{"compound": "InS", "space_group": "Pnnm", "system": "+3.6% biaxial strain in the (100) plane, other dimensions held", "method": "MACE-MPA-0 (machine-learned potential)", "remark": "doubtful: it relaxed to a cell whose proportions differ from the given one's by over 8%", "lowest optical phonon at the zone centre (negative if imaginary) [cm⁻¹]": 46.12}
{"compound": "AgCuNiBi", "space_group": "F4̄3m, #216", "method": "DFT-PBEsol", "lowest optical phonon at the zone centre (negative if imaginary) [cm⁻¹]": 85.13}
{"compound": "Cu2O", "space_group": "Pn-3m", "method": "PET-OMat-S (machine-learned potential)", "lowest optical phonon at the zone centre (negative if imaginary) [cm⁻¹]": 42.63}
{"compound": "löllingite-type RuAs₂", "system": "+1% (001) biaxial strain", "method": "DFT (r2SCAN)", "lowest optical phonon at the zone centre (negative if imaginary) [cm⁻¹]": 132.0}